First-principles data

Ga2Al2PSb3 in Pmm2 | PBEsol | B0: 59 GPa
Ta10CoIr in No. 12 | SevenNet-l3i5 (machine-learned potential) | B0: 209 GPa
TiPtS3Se in No. 8 | r2SCAN+D3(BJ) | B0: 42 GPa
TiSiO4 in P-421m | rigid-ion Morse (force field) | B0: 259 GPa
ScInO in No. 166 | MACE-MPA-0 (machine-learned potential) (remark: doubtful: the cell is unstable against strain in DFT) | B0: 71 GPa
BaSr3Mg4Ag4 in No. 38 | PET-OMat-S (machine-learned potential) | B0: 27 GPa
Lu4SeS3 in No. 221 | HSE06 | B0: 103 GPa
Sc2Te in C2/m | PET-MAD-S 1.6 (machine-learned potential) | B0: 46 GPa
CsRb3Sn4Bi4 in No. 8 | PET-OMat-S+D3(BJ) (machine-learned potential) | B0: 21 GPa
HfPt2O6 in No. 162 | SevenNet-0 (machine-learned potential) | B0: 197 GPa
CsAlH2 in No. 63 | PET-OMat-S+D3(BJ) (machine-learned potential) | B0: 17 GPa
TaMoSi in No. 62 | SevenNet-l3i5 (machine-learned potential) | B0: 210 GPa